compound; system; method; remark; atomic s spin population ρ_s in the PAW sphere [electrons]; p component of the local spin magnetization in the PAW sphere [electrons]; spin-up minus spin-down d occupation in the atom's PAW sphere [electrons]
amorphous InGaZnO4 of low density (4.75 g/cm³); "Ga atom (neighbours O at 1.80, 1.81 and 1.91 Å; nearest metal Ga at 2.97 Å; 1.84 Å from the defect) with the most spin in its sphere at an O vacancy (charge +1; the missing O was bonded to 1 In and 2 Ga; nearest metals In at 1.7 Å, Ga at 1.8 Å, Ga at 2.3 Å, Ga at 3.2 Å and Ga at 3.6 Å)"; r2SCAN; "a learned potential made the glass; this form is never the stable one in HSE06"; 0.062; 0.079; 0.010